Calculated properties

When Dy₆Cu₁₆Al₇ in Fm-3m, no. 225 is calculated with r2SCAN meta-GGA, the formation energy from the elements is -0.41 eV atom⁻¹. When TlAlSe₂ in I-4m2, no. 119 is calculated with HSE06+D3, the formation energy from the elements is -0.79 eV atom⁻¹. When K₂HfI₆ in P-3, no. 147 is calculated with rev-vdW-DF2, the formation energy from the elements is -1.17 eV atom⁻¹. When Zr₃Sn₈O₂₂ in C2/m, no. 12 is calculated with r2SCAN meta-GGA, the formation energy from the elements is -2.31 eV atom⁻¹. We ran r2SCAN meta-GGA on TbCo₂Ge₂ in I4/mmm, no. 139 and found that its formation energy from the elements is -0.57 eV atom⁻¹. We ran r2SCAN meta-GGA on LuHfCu₄ in P4/mmm, no. 123 and found that its formation energy from the elements is -0.17 eV atom⁻¹. When LaIrSi in P2₁3, no. 198 is calculated with r2SCAN meta-GGA, the formation energy from the elements is -1.10 eV atom⁻¹. When CaIr₂Si₂ in I4/mmm, no. 139 is calculated with r2SCAN meta-GGA, the formation energy from the elements is -1.02 eV atom⁻¹. We ran r²SCAN+rVV10 on K₃SbO₄ in P2/c, no. 13 and found that its formation energy from the elements is -1.76 eV atom⁻¹. When Tl2Zn3O4 in C2/c is calculated with r²SCAN+rVV10, the formation energy from the elements is -1.24 eV atom⁻¹. We ran r²SCAN+rVV10 on caesium tetrachloropalladate(II) in I4/mmm, no. 139 and found that its formation energy from the elements is -1.69 eV atom⁻¹. When CdAlBr₃Cl in P-1, no. 2 is calculated with HSE06+D3, the formation energy from the elements is -1.16 eV atom⁻¹.